DFT results

[GGA-PBEsol] cubic ZnAg2Sc (Fm-3m, cubic): bulk elastic modulus = 102 GPa
[GGA-PBEsol] ScIrCoGe (F-43m), on the lattice of ScIrCoSn: bulk elastic modulus = 110 GPa
[EAM (force field)] orthorhombic AuCo5 (Cmmm, orthorhombic): bulk elastic modulus = 173 GPa
[PET-OMat-S (machine-learned potential)] Ge5SnS5Se (Pm): bulk elastic modulus = 35 GPa
[PET-OMAD-S (machine-learned potential)] cubic palladium(II) fluoride (PdF2) (Pa-3, cubic): bulk elastic modulus = 115 GPa
[r²SCAN] cubic CdFe4Ta (F-43m, cubic): bulk elastic modulus = 133 GPa
[PET-OMAD-S (machine-learned potential)] TaIr3Al2 (P63/mmc): bulk elastic modulus = 240 GPa
[MACE-MPA-0 (machine-learned potential)] Mn4PdNi (Amm2): bulk elastic modulus = 92 GPa
[PET-OMAD-S (machine-learned potential)] orthorhombic RuAlNb (Pmma, orthorhombic): bulk elastic modulus = 176 GPa
[SevenNet-0 (machine-learned potential)] orthorhombic Al5GaNi6 (Cmmm, orthorhombic): bulk elastic modulus = 170 GPa
[PET-OMAD-S (machine-learned potential)] monoclinic InCd2AgSe4 (Cm, monoclinic): bulk elastic modulus = 49 GPa
[PET-OMat-S (machine-learned potential)] pyrite-type silicon dioxide: bulk elastic modulus = 309 GPa [observed: SiO2 (amorphous, fused silica): bulk modulus = 38 GPa]